DFT results

Within r2SCAN+rVV10//rev-vdW-DF2, the reaction (CH3)3CNH2* → CH3C(CH2)(CH3)NH2* + H* on Ru(0001) precovered with 7.9 NH per nm² (1.02 nm² cell) (remark: the same calculation in rev-vdW-DF2 missed its lab check on clean surfaces' barriers; any barrier to entering the layer is left out) is found to have an E_TS relative to the gas-phase reactant of -0.32 eV.
the reaction MoF6* → MoF5* + F* on Mo(110) precovered with 14.3 Al per nm² (1.12 nm² cell) was studied in RPBE//rev-vdW-DF2 (remark: the saddle is mainly another motion than the bond's breaking), where its E_TS relative to the gas-phase reactant equals -2.27 eV.